Computed values

the study of adsorption in HSE06+D4 (starting from r2SCAN's structures) predicts that the (0001) face of magnesium zirconate (MgZrO3) in R-3 has a ΔE_F* (HSE06+D4) of 1.941 eV.